Simulation summary

crystal	symmetry	case	functional	remark	result
gaseous NHBr	-	name: bromohydridonitrogen	PBE0-D3(BJ)//ωB97X-D3(BJ)	not checked against measurements; a ground state's spin is unsure	adiabatic ionization energy (AIE) 10.11 eV
clean Rh(111) surface	-	C atom (bonded to 3 H and N, and to Rh of the surface) of intact adsorbed Ta(NMe2)5, surface coverage 1.01 nm⁻²	r2SCAN+rVV10	at best metastable, as a reacted form is lower	shortest C-H bond distance 1.10 Å; d_max(C–H) 1.12 Å; bond distance R(C–N) 1.46 Å; C–Rh bond length to the surface 2.45 Å; height above the topmost non-hydrogen atom of the adsorbate-free surface 2.3 Å
wurtzite-structure AlN containing 16.7 at.% magnesium and 16.7 at.% hafnium relative to total cations	-	fully relaxed, single Al32Mg8Hf8N48 SQS, single domain	HSE	not checked against measurements	elastic constant C11 312 GPa; elastic constant C12 139 GPa; elastic constant C13 122 GPa; elastic constant C33 228 GPa; elastic constant C44 102 GPa
solid Rh(hfac)(C2H4)2	-	molecular crystal, space group Pnma, 4 formula units per primitive cell	PBE0-D4//rev-vdW-DF2	the same calculation in rev-vdW-DF2 missed its lab check on differences between like compounds	static sublimation energy without vibrational contributions 82.5 kJ mol⁻¹; Δ_subH at 298 K 77.0 kJ mol⁻¹; D4 term of the sublimation energy excluding zero-point and thermal effects 97.4 kJ mol⁻¹
amorphous multicomponent oxide with In, Ga and Zn cations in a mole ratio of 1:1:4	-	O atom (bonded to 1 Ga and 3 Zn; 3.36 Å from the defect) at interstitial H (charge -1; as H on metal; nearest metals Zn at 1.7 Å, Zn at 1.8 Å, Zn at 2.2 Å, Zn at 2.7 Å and Zn at 2.9 Å)	r²SCAN	not checked against measurements; a learned potential made the glass; usually not the lowest form at this charge; without the cell's charged background, about 0.2 eV higher per unit of positive charge; with the core hole its sign may differ	initial-state O 1s core-level binding energy shift relative to the O average in the defect-free film 0.15 eV; initial-state ΔBE(O 1s) vs. the same atom without the defect 0.23 eV
reduced-density amorphous InGaZnO4 (ρ = 5.53 g cm⁻³)	-	O atom (bonded to 2 In, 1 Ga and 1 Zn at 1.86 to 2.22 Å), quenched sample no. 3, free of defects	HSE06 on r2SCAN geometries	such values missed their lab check; a learned potential made the glass	¹⁷O C_Q -3.53 MHz
freestanding (100)-oriented tetragonal ZrO2 (P42/nmc) thin film with a thickness of 8 cation layers	-	orientation given for a 3.6 × 3.6 × 5.2 Å bulk cell, 1×2 slab cell, adsorbate-free	r2SCAN+rVV10	not checked against measurements; it may have no barrier to the lower form; only metastable	avg. bond length (cation layer no. 1 from the higher-vacuum-level surface) 2.130 Å; avg. bond length (cation layer no. 2 from the higher-vacuum-level surface) 2.141 Å; avg. bond length (cation layer no. 3 from the higher-vacuum-level surface) 2.178 Å; avg. bond length (cation layer no. 4 from the higher-vacuum-level surface) 2.157 Å; avg. bond length (cation layer no. 5 from the higher-vacuum-level surface) 2.163 Å; avg. bond length (cation layer no. 6 from the higher-vacuum-level surface) 2.148 Å
amorphous In-Ga oxide (In:Ga = 3:1)	-	Ga atom (bonded to 4 O; 3.66 Å from the defect) at interstitial H (charge -1; as a hydroxyl; nearest metals In at 2.7 Å, In at 2.7 Å, In at 2.7 Å, Ga at 2.8 Å and In at 3.2 Å)	LAK on r2SCAN geometries	such values missed their lab check; a learned potential made the glass; metals trap two of the electrons, and in HSE06 such forms are almost never as stable as charge +1; includes a lasting rearrangement of the glass	⁷¹Ga quadrupolar coupling constant C_Q -17.2 MHz
gas-phase ligand exchange Si(CH3)3(N(CH3)2) + SiH2Cl2 → SiCl(CH3)3 + SiH2ClN(CH3)2	-	-	ωB97X-D3(BJ)	-	r(Si–Cl) for the bond formed in the first product 2.08 Å; Mayer bond order of the first product's new silicon–chlorine bond 1.09; partial atomic charge (Hirshfeld) on Si in product 1 0.39 e; Si-N distance (new bond, second product) 1.70 Å; Si-N Mayer BO (bond formed, product 2) 1.21; charge on the silicon centre in the second product by Hirshfeld partitioning 0.36 e
gas-phase reaction [BH2(NEt2)]2 → 2 BH2(NEt2)	-	-	a collision-limit estimate on ωB97M(2)//PBE0-D3(BJ)	not checked against measurements	log10(k∞,max/s⁻¹) at 200 °C 11.7
Td-NbIrTe4	-	structure optimized with r2SCAN, axes chosen so that c > b > a	HSE06 + Boltzmann transport with a constant mean free path	the same calculation in r2SCAN missed its lab check; without dispersion, so weakly bound layers or chains may lie too far apart; its Fermi surface is small, so slight doping could change this greatly; this method found a gap on its coarse mesh, which may be false; so anisotropic that a polycrystal's value can lie far from the mean	ordinary low-field Hall coefficient R_H for B ∥ a at 295 K (negative for electrons) 807 ×10⁻¹⁰ m³/C; ordinary low-field Hall coefficient R_H for B ∥ b at 295 K (negative for electrons) 202 ×10⁻¹⁰ m³/C; ordinary Hall resistivity per unit field ρ_H/B at 295 K for weak B along c (negative for electron-like conduction) -518 ×10⁻¹⁰ m³/C; ordinary Hall coefficient R_0 in the weak-field limit at 295 K, averaged over directions (negative for electron-like carriers) 163 ×10⁻¹⁰ m³/C
a free-standing (010) film of 6 cation layers cut from monoclinic (P21/c) HfO2	-	with 2 NH3 taken up on each face per 26 Å² cell	r2SCAN+rVV10	not checked against measurements	specific surface energy (mean of both faces, relative to the crystal and free NH3 at 0 K) 0.74 J/m^2; excess energy over the bulk monoclinic (P21/c) polymorph and free NH3 molecules at 0 K 203.1 meV per cation; average adsorption energy E_ads per NH3 molecule, referenced to the clean slab (negative if favourable) -0.867 eV
4H-SiC	P63mc	As on Si's site next to a vacancy of C, 4H polytype, charge +2, spin 1/2, on the hexagonal site of C and the hexagonal site of Si, about C3v symmetry, nucleus: Si with 3 C at 1.84 to 1.85 Å, 3.18 Å from the atom with the most spin, mean of 3 alike	r2SCAN on HSE06 geometries	the isotropic part lacks core polarization	A_iso(²⁹Si) -62.4 MHz; silicon-29 dipolar hyperfine coupling constant (A∥ − A_iso)/2 -12.3 MHz
amorphous Ga-Zn oxide (Ga:Zn = 1:2)	-	O atom (bonded to 1 Ga and 2 Zn; 3.71 Å from the defect) at interstitial H (charge -1; as a hydroxyl; nearest metals Ga at 2.3 Å, Zn at 2.3 Å, Zn at 2.4 Å, Zn at 2.6 Å and Zn at 2.7 Å)	LAK on r2SCAN geometries	such values missed their lab check; a learned potential made the glass; metals trap two of the electrons, and in HSE06 such forms are almost never as stable as charge +1; includes a lasting rearrangement of the glass	¹⁷O C_Q 2.90 MHz
the gas-phase reaction SiMeCl3 + NH3 → SiMeCl2(NH2) + HCl	-	-	transition-state theory on CCSD(T)//PBE0-D3(BJ)	not checked against measurements; the barrier from the reactants' complex may be much higher	log10 of the effective first-order rate constant in s⁻¹ for 100 Pa of coreactant at 200 °C -4.5; log10 of the effective first-order rate constant in s⁻¹ for 100 Pa of coreactant at 300 °C -3.3; log10 of the effective first-order rate constant in s⁻¹ for 100 Pa of coreactant at 400 °C -2.4
the gas-phase reaction B(OH) → B + OH	-	-	ωB97M(2)//PBE0-D3(BJ)	not checked against measurements	bond dissociation energy at 298 K (as an enthalpy) 661.5 kJ mol⁻¹